Simulation summary

Sc at the coincidence interface of Mo(110) with TiN(001), most stable site, one solute atom per 0.84 nm², matched at 12:10 surface cells, rotated by 26.2°, TiN strained by -1.9% and -4.1% by r2SCAN (remark: an idealized interface, with no sites tried inside the TiN) → minimum Sc-N distance from the solute 2.22 angstrom, minimum Sc-Mo distance from the solute 2.64 angstrom, minimum Sc-Ti distance from the solute 2.88 angstrom, net atomic charge of the Sc solute (Bader) 1.43 e, Hirshfeld-partitioned magnetic moment of solute Sc 0.00 μ_B, Sc solute Voronoi volume 17.9 Å3